| Compound | Case | Theory | Remark | H2O adsorption energy per cell relative to the bare film (negative = favorable) [eV] |
|---|---|---|---|---|
| a free-standing (001) film of 3 cation layers cut from polar orthorhombic (Pca21) ZrO2 | polar axis c, with 2 H2O taken up on each face and 1 × (H⁺ taken off on the positive face and H⁺ added on the negative face) per 27 Å² cell | LDA on r2SCAN+rVV10 geometries | not checked against measurements; the bare film is only metastable | -9.718 |